DFT results

With PBE+D3(BJ), we obtain for zirconium(IV) chloride (space group P2/c) (-1% uniaxial strain along [100]) an E(ε) − E(0) of 0.199 meV atom⁻¹ and a σ (uniaxial, tension positive) of -0.143 GPa.
With DFT (PBE), we obtain for PZT 50/50 (space group Pmm2) a longest Pb–neighbour distance in the first coordination sphere of 2.934 Å.
Calculations on LMP (space group Fdd2) with PBE+U (remark: not the ground state; doubtful: it includes the strain energy of another functional's geometry) yield a ΔE relative to Pnma of 48.31 meV atom⁻¹.
With DFT (PBE), we obtain for manganese monosilicide (space group P213) (on the lattice of MnGe) a near-Fermi-level density of states (DOS, window half-width ≈ 0.2 eV) of 0.652 states/eV per atom, a near-E_F spin polarization of 2.04 % and a maximum site-projected spin moment of 2.045 μB. Measurements on unstrained MnSi (B20, P213) find an ordered moment of 0.4 μB (for Mn, approximate, low-temperature helical phase).
Calculations on GeSi2N4 (space group Cc) (-2% uniaxial strain along [001]) with GFN1-xTB (tight binding) yield an average volume per atom of 10.8 Å3/atom.
Calculations on ZrHf2CAs (space group R3m) with TPSS yield an average volume per atom of 17.7 Å3/atom.
Calculations on TiHfSi2C4 (space group P3m1) (+3% biaxial strain in the (0001) plane, other dimensions held) with B3LYP yield a calculated band gap of 2.43 eV.
With rev-vdW-DF2, we obtain for SnGe3Se4 (space group Pm) an average volume per atom of 24.5 Å3/atom.